First-principles data

With r2SCAN+rVV10, we obtain for a single Cu adatom on the W_0.75Ru_0.25 top layer of W(110) (remark: this method missed its lab check on metal adatoms; the added element's arrangement is assumed) a ΔE_ads from the free atom (negative = exothermic) of -3.917 eV.
Calculations on a top Si atom (originally bonded to 3 O and 1 F) on SiO2(101) (α-cristobalite) with 4.9 F nm⁻² (1.63 nm² slab cell) with r2SCAN+rVV10 yield a Bader charge of the Si atom of 3.37 e and a d_min(Si–surface) of 1.61 Å.
With LAK on r2SCAN geometries, we obtain for an O atom (bonded to 1 In and 2 Ga; 3.89 Å from the defect) at interstitial H (charge -1; as a hydroxyl; nearest metals Zn at 2.3 Å, Ga at 2.3 Å, Ga at 2.5 Å, Ga at 2.6 Å and Zn at 2.9 Å) in amorphous InGaZnO4 (remark: such values missed their lab check; a learned potential made the glass; it may ionize in a larger cell; metals trap two of the electrons, and in HSE06 such forms are almost never as stable as charge +1) a ¹⁷O C_Q of 4.36 MHz.
With r2SCAN, we obtain for an unsupported 0.76-nm-thick nanosheet with (110) faces, made of copper in Fm-3m (slab of 6 atomic layers, ordered N adlayer (5.5 atoms/nm²) on the top surface) (remark: not checked against measurements; the adsorbed layer is unstable against desorbing as molecules) a [E(slab + n N) − E(slab) − (n/2) E(N2)]/n without ZPE of 1.00 eV.
With HSE06, we obtain for a Si3≡Si• dangling bond near the Si2N2O/Si(001) interface (interface 2, 1.0 Å on the Si side, Fermi level at the Si valence-band top, referenced to H2 molecules) (remark: one site in one model; not checked against measurements) a defect formation energy from the H-passivated site, charge state +1 of 1.05 eV, a defect formation energy from the H-passivated site, charge state 0 of 1.02 eV and a defect formation energy from the H-passivated site, charge state -1 of 1.95 eV.
Calculations on the gas-phase dissociation GaMeI2 → GaMeI + I with r2SCAN-D4//ωB97X-D3(BJ) (remark: not checked against measurements) yield a 0 K bond dissociation energy of 3.05 eV.
With binary-encounter-Bethe (BEB) theory on Hartree-Fock orbitals with an ωB97M-V threshold, we obtain for gaseous BiMe (name: methylbismuth) (remark: not checked against measurements) a total electron ionization cross section at 8 eV of 0.270 Å², a total electron ionization cross section at 10 eV of 1.26 Å², a total electron ionization cross section at 12 eV of 2.39 Å², a total electron ionization cross section at 15 eV of 3.71 Å², a total electron ionization cross section at 20 eV of 5.66 Å² and a total electron ionization cross section at 30 eV of 7.83 Å².
With r2SCAN+rVV10, we obtain for oxygen-deficient antipolar Pbca Hf0.5Zr0.5O2 with cation fractions of 6.25% Gd and 3.12% Ce compensated by vacancies at 1.56% of the oxygen positions (cell and ions relaxed to zero stress, single Zr15Hf14Gd2CeO63 SQS cell) (remark: not checked against measurements) an energy above the polar orthorhombic phase (Pca2_1) of -8.2 meV per formula unit.
With HSE06 + Boltzmann transport with a constant relaxation time, we obtain for HgIn in R-3m (cell and coordinates from the r²SCAN meta-GGA) (remark: the same calculation in r2SCAN missed its lab check on Hall coefficients for a constant mean free path) an ordinary R_H at 295 K (H ∥ a, low-field limit, negative if electron-like) of -0.431 ×10⁻¹⁰ m³/C, a low-field ordinary Hall coeff. (295 K, B ∥ c, n-type negative) of -0.287 ×10⁻¹⁰ m³/C and a direction-averaged ordinary low-field Hall coefficient R_H at 295 K (negative for electrons) of -0.383 ×10⁻¹⁰ m³/C.
With rev-vdW-DF2//r2SCAN+rVV10, we obtain for the etch step Cl2(g) → Cl (held as an anion, near the surface but with no covalent bond to it) + Cl (on the site's own Si and its neighbour Si), with the surface's Si-Si (the named bond) parted (the first reaction of Cl2 near the Si-Si dimer bond of (*Ge)2(*SiCl)SiCl; Ge in place of two of the site's Si neighbours) on mono-Cl-terminated Si(100)-(2×1) (one Cl bonded to each dimer atom) (1.18 nm² slab cell) (remark: not checked against measurements) an initial-state adsorption energy E_ads (negative values indicate binding) of -0.16 eV and a reaction energy relative to the separated reactants of -0.17 eV.
Calculations on Hf on Al's site next to interstitial O in α-Al2O3 in R-3c (charge +1, C1 symmetry, local vibrational mode: the 2nd highest of 2, mainly a stretch of Al-O) with HSE06 at r2SCAN's lattice (remark: its lab check passed, but had no case like this; may lie within the host's longitudinal optical band) yield a harmonic wavenumber of 919 cm-1.
Calculations on gaseous dmbd (name: 2,3-dimethyl-1,3-butadiene) with r2SCAN-D4//ωB97X-D3(BJ) (remark: this method's mean absolute error is over its lab check's limit) yield a vertical IP of 8.44 eV.